First-principles data

| formula | symmetry | functional | result |
|---|---|---|---|
| BiReO4(OH)2 | P1, No. 1 | r2SCAN meta-GGA | nearest neighbours (O–H) 0.97 Å; nearest neighbours (Re–O) 1.73 Å; nearest neighbours (Bi–O) 2.14 Å |
| CaInGa4 | P6/mmm, No. 191 | r2SCAN meta-GGA | nearest neighbours (Ga–Ga) 2.68 Å; nearest neighbours (In–Ga) 3.06 Å; nearest neighbours (Ca–Ga) 3.25 Å |
| P2Br4 | P-1 | r²SCAN+rVV10 | nearest neighbours (P–Br) 2.25 Å |
| Ni4GeSi3 | Pm | r2SCAN meta-GGA | nearest neighbours (Ni–Si) 2.26 Å; nearest neighbours (Ni–Ge) 2.32 Å |
| Ba2OAtF | C2/m, No. 12 | r²SCAN+rVV10 | nearest neighbours (Ba–O) 2.54 Å; nearest neighbours (Ba–F) 2.58 Å; nearest neighbours (Ba–At) 3.74 Å |
| NaIn2VCl6 | Pnnm, No. 58 | r²SCAN+U+rVV10 | nearest neighbours (V–Cl) 2.37 Å; nearest neighbours (Na–Cl) 2.66 Å; nearest neighbours (In–Cl) 3.21 Å |
| NbPd2Pt | I4/mmm, No. 139 | r2SCAN meta-GGA | nearest neighbours (Nb–Pt) 2.75 Å; nearest neighbours (Pd–Pd) 2.75 Å |
| FeGeOTe | P212121 | r2SCAN meta-GGA | nearest neighbours (Ge–O) 1.85 Å; nearest neighbours (Fe–O) 1.89 Å; nearest neighbours (Fe–Te) 2.78 Å |